Relaxed structures from a DFT study of one impact of a neutral 5 eV F atom on initially bare Si(100), with buckled dimers (p(2×2)), after adding 13.5 F per nm²; incident along the normal, aimed at a point 0.1 Å from the highest Si atom, on a line that passes 1.30 Å from F 0.8 Å above the top and 1.50 Å from F 0.6 Å above the top

They can include metastable forms, forms that only their symmetry keeps from distorting, and reference structures, such as a clean host or a free molecule. Many lattices were held, and may come from another functional. Learned potentials proposed many of the starting structures, and made any amorphous part.

A slab after an impact (33 F, 32 H and 112 Si atoms, net moment 1 μB), relaxed in r2SCAN with the first 64 atoms held:
177
Lattice="10.8715 10.8715 0 -10.8715 10.8715 0 0 0 24.9" pbc="T T F"
H -1.903 3.509 2
H 3.515 3.532 2.007
H -0.791 4.621 2
H 4.622 4.638 2.007
H -4.622 6.233 2.007
H 0.791 6.251 2
H -3.515 7.339 2.007
H 1.903 7.362 2
H -7.338 8.945 2
H 3.533 8.945 2
H -1.92 8.968 2.007
H 8.951 8.968 2.007
H -6.227 10.056 2
H -0.814 10.074 2.007
H 4.644 10.056 2
H 10.057 10.074 2.007
H -10.057 11.669 2.007
H -4.644 11.687 2
H 0.814 11.669 2.007
H 6.227 11.687 2
H -8.951 12.775 2.007
H -3.533 12.798 2
H 1.92 12.775 2.007
H 7.338 12.798 2
H -1.903 14.381 2
H 3.515 14.404 2.007
H -0.791 15.492 2
H 4.621 15.51 2.007
H -4.622 17.105 2.007
H 0.791 17.123 2
H -3.515 18.211 2.007
H 1.903 18.234 2
Si 0 0 2.928
Si -2.718 2.718 2.928
Si 2.718 2.718 2.928
Si -5.436 5.436 2.928
Si 0 5.436 2.928
Si 5.436 5.436 2.928
Si -8.154 8.154 2.928
Si -2.718 8.154 2.928
Si 2.718 8.154 2.928
Si 8.154 8.154 2.928
Si -5.436 10.872 2.928
Si 0 10.872 2.928
Si 5.436 10.872 2.928
Si -2.718 13.589 2.928
Si 2.718 13.589 2.928
Si 0 16.307 2.928
Si -1.359 1.359 4.287
Si -4.077 4.077 4.287
Si 1.359 4.077 4.287
Si -6.795 6.795 4.287
Si -1.359 6.795 4.287
Si 4.077 6.795 4.287
Si -9.513 9.513 4.287
Si -4.077 9.513 4.287
Si 1.359 9.513 4.287
Si 6.795 9.513 4.287
Si -6.795 12.231 4.287
Si -1.359 12.231 4.287
Si 4.077 12.231 4.287
Si -4.077 14.948 4.287
Si 1.359 14.948 4.287
Si -1.359 17.666 4.287
Si 0.005 2.721 5.638
Si 2.719 5.441 5.633
Si 0.009 8.154 5.562
Si -2.72 10.874 5.635
Si 8.152 10.871 5.627
Si -5.433 13.583 5.582
Si -0.022 13.607 5.649
Si 5.445 13.577 5.582
Si 2.719 16.313 5.635
Si 0.015 19.012 5.561
Si -2.712 5.425 5.685
Si -5.453 8.157 5.661
Si 5.416 8.163 5.657
Si -8.145 10.876 5.695
Si 2.718 10.882 5.705
Si -2.719 16.31 5.704
Si 1.331 6.837 6.928
Si -1.311 9.494 6.908
Si -6.748 14.942 6.926
Si 4.117 14.929 6.917
Si 1.327 17.695 6.946
Si -1.309 20.356 6.883
Si 1.362 1.41 7.03
Si -1.314 4.057 7.046
Si -4.102 6.796 7.025
Si 6.767 6.829 7.042
Si -4.11 12.247 6.957
Si 6.769 12.241 6.958
Si 1.317 12.279 7.036
Si -6.801 9.48 7.091
Si 4.087 9.493 7.091
Si -1.337 14.936 7.09
Si 0.088 5.456 8.345
Si -2.631 8.138 8.268
Si -0.045 10.858 8.34
Si 8.158 13.534 8.338
Si -8.078 13.643 8.338
Si 2.749 13.649 8.313
Si -2.641 19.06 8.287
Si -0.011 21.712 8.273
Si 5.408 5.408 8.361
Si 2.638 8.12 8.387
Si -5.388 10.873 8.387
Si 5.5 10.878 8.41
Si -2.766 13.542 8.379
Si 5.419 16.245 8.354
Si 0.085 16.335 8.398
Si 2.627 18.988 8.407
Si -3.522 9.935 9.476
Si 7.399 9.998 9.544
Si 9.102 11.74 9.514
Si 1.913 4.594 9.572
Si 3.601 6.329 9.587
Si -1.881 11.701 9.554
Si 4.026 12.217 9.642
Si 1.933 15.454 9.608
Si 3.622 17.179 9.578
Si -1.308 6.777 9.7
Si 1.23 9.479 9.748
Si -6.765 12.225 9.703
Si -4.096 14.922 9.749
Si 6.811 14.865 9.702
Si -1.313 17.703 9.702
Si 1.21 20.376 9.759
F 1.365 1.59 10.877
Si -2.964 5.656 10.91
Si 2.436 11.086 10.926
Si -8.492 11.195 10.873
Si -2.952 16.588 10.915
Si 5.301 13.617 10.965
Si -5.685 13.797 11.05
F -4.097 6.802 11.068
F 6.76 6.835 11.065
Si -0.458 8.482 11.067
Si -0.524 19.425 11.09
F 1.348 12.23 11.238
F -0.491 3.526 11.28
F -5.987 8.691 11.281
F 4.832 8.64 11.458
Si -2.538 9.548 11.53
F -6.773 14.913 11.467
Si 0.902 4.234 11.629
Si -6.848 7.386 11.601
Si 4.029 7.28 11.676
Si 8.264 9.673 11.687
F -0.232 14.533 11.667
F 4.441 14.764 11.685
Si 1.228 15.13 11.803
Si 9.182 11.772 11.886
F -2.562 13.552 11.864
Si -2.094 12.023 11.97
F 5.88 12.659 12.096
F 2.628 18.849 12.078
F 0.49 5.636 12.242
F 2.617 7.718 12.257
F 3 10.612 12.332
F -2.571 5.289 12.403
F -8.146 10.877 12.39
F -5.231 13.211 12.448
F -2.465 16.291 12.396
F 8.424 13.035 12.478
F 1.087 16.565 12.459
F 0.001 8.174 12.569
F -0.012 19.028 12.556
F -0.299 0.829 12.665
F 1.624 3.483 12.811
F 4.724 6.423 12.806
F -6.214 6.616 12.822
F -3.132 8.787 12.799
F 2.041 14.268 12.843
F 7.663 8.768 12.861
F -3.326 11.519 12.894
F -0.789 11.991 12.866
